DFT results

## trigonal ordered In0.5Ga0.5Sb (P3m1), [1-100] axis strained uniaxially by +2%
PET-MAD-S 1.6+D3(BJ) (machine-learned potential) results
volume: 31.8 Å³/atom

## hexagonal GaNiTi (P-62m)
DFT (LDA) results
formation energy: -0.62 eV/atom

## InGaNAs (R3m)
DFT-PBEsol results
density of states within about 0.2 eV of the Fermi level: 0.105 states/eV per atom

## hexagonal Al3C4Hf2 (P63/mmc), shear strain of +3.6% between the [0001] and [1-100] directions
DFT (r2SCAN) results
density of states within about 0.4 eV of the Fermi level: 0.095 states/eV per atom
energy relative to the unstrained cell: 8.506 meV/atom
shear stress: 6.496 GPa